| crystal | case | functional | remark | result |
|---|---|---|---|---|
| HF-mediated hydrolytic cleavage of the Si–Si bond of the silicon model cluster SiH(SiH$_{3}$)$_{2}$-SiH$_{3}$ in water | 3 extra explicit H2O, [etchant] = 1 M, direct route, no adduct | ωB97M-V/SMD//B3LYP-D4 | this method missed its lab check | Gibbs free energy of the reactant complex relative to the separated reactants at 25 °C 29.5 kJ mol⁻¹; ΔG$_{TS}$ vs. isolated reactants (Si–O formation + Si–Si scission + 5 H transfers, T = 25 °C) 153.6 kJ mol⁻¹; free energy of the product complex with respect to the isolated reactants at 25 °C -24.4 kJ mol⁻¹ |
| aqueous cleavage of the Si-N bond of Si(NH2)3-NHSiH3 (a cluster model of silicon nitride) by water (helped by NH4⁺) | associative pathway, 3 additional explicit waters, etchant concentration 1 mol/L | ωB97M-V/SMD//B3LYP-D4 | this method missed its lab check | Gibbs free energy of the reactant complex relative to the separated reactants at 25 °C 15.7 kJ mol⁻¹; Gibbs free energy of the first transition state (Si-O bond formation and H transfer) relative to the separated reactants at 25 °C 41.9 kJ mol⁻¹; Gibbs free energy of the first intermediate (adduct) relative to the separated reactants at 25 °C -4.8 kJ mol⁻¹; G(TS2) − G(separated reactants) for H transfer at 25 °C 7.1 kJ mol⁻¹; ΔG(IM2) relative to isolated reactants (adduct, T = 25 °C) -23.9 kJ mol⁻¹; free energy of adduct intermediate IM3 with respect to the isolated reactants at 25 °C -15.2 kJ mol⁻¹ |
| silicon-germanium bond oxidation by an aqueous etchant of H$_{2}$O$_{2}$ plus HCl in the Si(GeH$_{3}$)(OH)$_{2}$-GeH$_{3}$ cluster used to model SiGe | nonconcerted oxidation, 3 additional explicit H₂O, 1 M preformed etchant complex | r2SCAN-D4/SMD//B3LYP-D4 | this method missed its lab check | Gibbs free energy of the reactant complex relative to the separated reactants at 25 °C 5.5 kJ mol⁻¹; Gibbs free energy of the first transition state (Si-O bond formation and H transfer) relative to the separated reactants at 25 °C 50.6 kJ mol⁻¹; Gibbs energy of the addition intermediate at 25 °C measured from the isolated reactants 46.1 kJ mol⁻¹; relative Gibbs energy of TS2 at 25 °C (forming Ge–O, breaking Si–Ge and O–O, transferring H, separated reactants = 0) 50.8 kJ mol⁻¹; free energy of the product complex with respect to the isolated reactants at 25 °C -466.7 kJ mol⁻¹ |
| aqueous YF$_{2}$(H$_{2}$O)-OY(OH)$_{2}$(H$_{2}$O) + HCl reaction (Y–O cleavage, Y$_{2}$O$_{3}$ cluster model) | route starting with metal binding of the new group, in 1 M pre-associated etchant with 3 extra explicit solvent waters | PBE0-D3(BJ)/SMD//B3LYP-D4 | this method missed its lab check; includes the metal's uptake of water; the metal may hold too few waters; forms with a further bridge, which can be much lower, were left out | Gibbs free energy of the reactant complex relative to the separated reactants at 25 °C -118.5 kJ mol⁻¹; Gibbs free energy change at 25 °C from the separated reactants to transition state 1 (Y-Cl bond-forming step) -96.4 kJ mol⁻¹; Gibbs free energy change from the separated reactants to the bond-intact intermediate bearing a new non-water ligand on the metal center at 25 °C -106.4 kJ mol⁻¹; free energy of the product complex with respect to the isolated reactants at 25 °C -84.2 kJ mol⁻¹ |